Computed values

Zn2V3O8 (C2/m)
functional: r2SCAN+U
distance to the next valence band of its spin: 0.00 eV

Na2PuSbTe4 (P2/m)
functional: r2SCAN+rVV10
distance to the next valence band of its spin: 0.22 eV

Ce3CmZr4O14 (R-3m)
functional: r2SCAN+U
distance to the next valence band of its spin: 0.00 eV
distance to the valence top of the other spin: 2.65 eV

monoclinic Li5FeSi2O8 (C2, #5)
functional: r2SCAN+U
distance to the next valence band of its spin: 0.01 eV

monoclinic KPuCl6 (C2/m, #12)
functional: r2SCAN+rVV10
distance to the next valence band of its spin: 0.06 eV

LiMnIrH6 (F-43m)
functional: r²SCAN
distance to the next valence band of its spin: 0.00 eV

monoclinic K3Pb2USe6 (C2/m, #12)
functional: r2SCAN+rVV10
distance to the next valence band of its spin: 0.04 eV

hexagonal YVO3 (P63cm, #185)
functional: r2SCAN+U
distance to the next valence band of its spin: 0.01 eV

β-NiUO4
functional: r2SCAN+U
distance to the next valence band of its spin: 0.04 eV

triclinic Pb2CoPoO6 (P-1, #2)
functional: r2SCAN+U
distance to the next valence band of its spin: 0.07 eV

K2UNp2Se6 (C2/m)
functional: r2SCAN+rVV10
distance to the next valence band of its spin: 0.01 eV

orthorhombic RbPdUS3 (Cmcm, #63)
functional: r2SCAN+rVV10
distance to the next valence band of its spin: 0.00 eV

TlHgUCl6 (P-31c)
functional: r2SCAN+rVV10
distance to the next valence band of its spin: 0.00 eV

rhombohedral Li8IrO6 (R-3, #148)
functional: r²SCAN
distance to the next valence band of its spin: 0.01 eV

triclinic GaPuO4(OH)2 (P-1, #2)
functional: r²SCAN
distance to the next valence band of its spin: 0.33 eV

BaMn2(PO4)2 (I41/acd)
functional: r2SCAN+U
distance to the next valence band of its spin: 0.07 eV

Na5EuTaP4 (Cc)
functional: r²SCAN
distance to the next valence band of its spin: 0.00 eV
distance to the valence top of the other spin: 1.19 eV

monoclinic Ba3LaAl2O8 (P2/c, #13)
functional: r²SCAN
distance to the next valence band of its spin: 0.00 eV

rhombohedral NiAl2Se4 (R-3m, #166)
functional: r2SCAN+rVV10
distance to the next valence band of its spin: 0.00 eV

rhombohedral Li2PbMnI6 (R3, #146)
functional: r2SCAN+U+rVV10
distance to the next valence band of its spin: 0.02 eV

monoclinic K2CeScSe4 (P2/m, #10)
functional: r2SCAN+rVV10
distance to the next valence band of its spin: 1.46 eV
distance to the valence top of the other spin: 1.47 eV

hexagonal NpSeF (P-6m2, #187)
functional: r²SCAN
distance to the next valence band of its spin: 0.00 eV

monoclinic K3NpS4 (P2/c, #13)
functional: r2SCAN+rVV10
distance to the next valence band of its spin: 0.03 eV

orthorhombic BaNiF4 (Cmc21, #36)
functional: r2SCAN+U
distance to the next valence band of its spin: 0.01 eV

monoclinic Li3PaV2S6 (C2/m, #12)
functional: r²SCAN
distance to the next valence band of its spin: 0.00 eV

CuAlO(AsO4) (P21/c)
functional: r²SCAN
distance to the next valence band of its spin: 0.00 eV

trigonal BaMnSnF6 (P3, #143)
functional: r2SCAN+U
distance to the next valence band of its spin: 0.01 eV

rhombohedral In2GaVO6 (R3, #146)
functional: r2SCAN+U
distance to the next valence band of its spin: 0.07 eV

orthorhombic Ca2MnAs2 (Ibam, #72)
functional: r²SCAN
distance to the next valence band of its spin: 0.07 eV

trigonal CsLiSbCl6 (P312, #149)
functional: r2SCAN+rVV10
distance to the next valence band of its spin: 1.64 eV

hexagonal Ca6MnN5 (P63/mcm, #193)
functional: r²SCAN
distance to the next valence band of its spin: 0.00 eV

rhombohedral Li3CmTe3 (R-3, #148)
functional: r2SCAN+rVV10
distance to the next valence band of its spin: 0.01 eV